Computed values

cubic CuPtSb (F-43m) by PBE → density of states within about 0.2 eV of the Fermi level 0.487 states/eV per atom, mean Fermi velocity 8.294 10⁵ m/s, shear modulus (Hill average) 5.55 GPa, Young's modulus (Hill average) 16.38 GPa, elastic constant C11 119.0 GPa, elastic constant C12 114.4 GPa
orthorhombic MnAuCoNi₅ (Pmmm) by PBEsol → volume 11.5 Å³/atom